1. BiPd₇As₂ in Fmmm, orthorhombic, Ag-for-Pd substitution (4-fold site), 1 of 21 replaced: r2SCAN (remark: doubtful: the cells may differ in a second way, such as a distortion that only some of them made, so their differences needn't come from the stated change) density of states within about 0.4 eV of the Fermi level 0.486 states/eV per atom
2. Zr6BI12 in R-3, neutral B interstitial, 38-atom cell: PBEsol density of states within about 0.4 eV of the Fermi level 0.320 states/eV per atom